Simulation summary

r²SCAN with HSE06 band edges predicts that the point defect Znᵢ in WO₃ (space group P2₁/c) (remark: a lower state may be missing; a further charge may be stable) has a highest stable charge of 2 e and a lowest stable charge of 0.00 e.